Y6ScAlN8 (C2/m), +0.5% biaxial strain in the (001) plane | GGA-PBEsol | longest N bond length in the first coordination shell 2.418 Å | strain perpendicular to the (001) plane -0.302 %
ordered Mo₀.₃₇₅W₀.₆₂₅N (C2/m, no. 12), -2.4% [001] uniaxial strain | GGA-PBE | longest N bond length in the first coordination shell 2.195 Å | mean lateral strain ε_lat 0.713 %